{"formula": "Zn3S2Se", "sg": "No. 156", "case": "at p = 1.5 GPa", "xc": "SevenNet-0 (machine-learned potential)", "frequency of the lowest Γ-point optical mode (negative values denote imaginary frequencies) [cm^-1]": 58.70}
{"formula": "InGa2NAs2", "sg": "P3m1", "xc": "PET-OMat-S (machine-learned potential)", "frequency of the lowest Γ-point optical mode (negative values denote imaginary frequencies) [cm^-1]": 37.05}
{"formula": "MoSeTe", "sg": "No. 186", "xc": "optB88-vdW", "frequency of the lowest Γ-point optical mode (negative values denote imaginary frequencies) [cm^-1]": 20.36}
{"formula": "Ga2GeSiO7", "sg": "No. 8", "xc": "SevenNet-0 (machine-learned potential)", "frequency of the lowest Γ-point optical mode (negative values denote imaginary frequencies) [cm^-1]": 24.99}